Computed values

B19 VPt in Pmma, at 600 K | r²SCAN (remark: metallic, and in good metals electrons carry most of the heat; by r2SCAN, their part is 27 W/(m K) at 300 K; the lattice part leaves out scattering by electrons, so may be too high) | κph 7.8 W/(m·K) | isotopically pure lattice thermal conductivity 7.8 W/(m·K) | polycrystalline lattice thermal conductivity (100 nm grain size) 5.7 W/(m·K) | lattice thermal diffusivity 2.7 mm²/s | isochoric heat capacity per unit volume 2.84 MJ/(m³ K) | anharmonic linewidth/frequency (heat-capacity-weighted, %) 1.4
BaSrAg2Se2F2 in P4mm | r²SCAN + spin-orbit coupling | ni at 900 K 4.6e+15 cm⁻³